amorphous In-Ga oxide (In:Ga = 1:2), Ga atom (bonded to 5 O; 3.53 Å from the defect) at interstitial H (charge +1; as a hydroxyl; nearest metals Ga at 2.4 Å, In at 2.6 Å, Ga at 3.1 Å, Ga at 3.2 Å and In at 3.2 Å)
functional: HSE06 on r²SCAN geometries
remark: such values missed their lab check; a learned potential made the glass; includes a lasting rearrangement of the glass
quadrupole coupling C_Q of ⁷¹Ga: -11.1 MHz

sinoite (Si$_2$N$_2$O), carbon-phosphorus pair (CN–PSi), charge -1, spin 1/2, about C1 symmetry, nucleus: O with 1 Si at 1.63 Å and 1 P at 1.74 Å, 1.74 Å from the atom with the most spin
functional: HSE06 hybrid DFT
remark: this charge is never the stable one
isotropic ¹⁷O hyperfine coupling a: -121 MHz
axial ¹⁷O hyperfine coupling b (A∥ = a + 2b): -25.4 MHz
quadrupole coupling eQVzz/h of ¹⁷O: -5.31 MHz
field-gradient asymmetry η: 0.79
net spin on the atom (in its Voronoi cell): 0.166 electrons
net s spin on the atom (in its PAW sphere): 0.013 electrons

W(CH3)(CH) adsorbed on W(110)
functional: r²SCAN+rVV10//rev-vdW-DF2
remark: the same calculation in rev-vdW-DF2 missed its lab check
formation energy (against W(s), CH4(g) and H2(g)): 1.09 eV

an O vacancy in amorphous In-Si oxide (In:Si = 14:1), Fermi level at the conduction band minimum, against ½O2
functional: DD-PBE0
remark: a learned potential made the glass; not checked against measurements; some of its traps are shallow in r2SCAN, and may ionise in a larger cell
standard deviation over sites of the formation energy (charge 0): 0.65 eV

oxidative attack of aqueous HO$_2$⁻ on the Si–Ge bond of the Si(GeH$_3$)(OH)$_2$–GeH$_3$ cluster model of SiGe, 6 further explicit waters, etchant at 1 mol/L, multistep oxidation
functional: LC-ωPBE-D3(BJ)/SMD//B3LYP-D4
remark: this method missed its lab check; the change with temperature is unreliable; ωB97M-V's barriers for Ge and SiGe are far above those from measured etch rates
log10 of the Eyring rate per bond in s⁻¹ (80 °C, 1 mol/L of etchant): 3.6

baddeleyite-type HfO$_2$, fluorine-indium pair (FO–InHf), charge +1, spin 1/2, on the O site with 3 Hf at a mean 2.08 Å, about C1 symmetry, nucleus: Hf with 7 O at 2.04 to 2.20 Å, 2.14 Å from the atom with the most spin
functional: HSE06 hybrid DFT
remark: the isotropic part lacks core polarization
isotropic ¹⁷⁷Hf hyperfine coupling a: -18.6 MHz
axial ¹⁷⁷Hf hyperfine coupling b (A∥ = a + 2b): -0.75 MHz

amorphous oxide of In and Zn in the atomic ratio 1:3, Zn atom (bonded to 4 O; 3.29 Å from the defect) at interstitial H (charge -1; as H on metal; nearest metals Zn at 1.7 Å, Zn at 1.8 Å, Zn at 2.4 Å, Zn at 3.0 Å and Zn at 3.3 Å)
functional: r2SCAN meta-GGA
remark: not checked against measurements; a learned potential made the glass; it may ionize in a larger cell; usually not the lowest form at this charge; without the cell's charged background, about 0.2 eV higher per unit of positive charge; with the core hole its sign may differ
initial-state Zn 1s binding-energy shift (relative to its element's mean in the defect-free film): -0.09 eV
initial-state Zn 1s binding-energy shift (relative to the same atom without the defect): -0.05 eV

outward diffusion of B at the stepped Ir(211) surface, 1.4 B atoms/nm², from its most stable site up to 2.15 Å deep to that on the surface
functional: RPBE + harmonic transition-state theory on rescaled rev-vdW-DF2 geometries and vibrations
remark: not checked against measurements; the saddle leads to a state with a displaced host atom
log10 of the rate constant in s⁻¹ (200 °C): 7.2
log10 of the rate constant in s⁻¹ (300 °C): 8.2
log10 of the rate constant in s⁻¹ (400 °C): 8.9